According to PBEsol, a (001)-oriented slab of ordered Hf₀.₅Ti₀.₅O₂ (thickness t ≈ 7 Å (ordered-cell indices), Se substitution at the outermost O sites) has an ionization potential of 6.05 eV.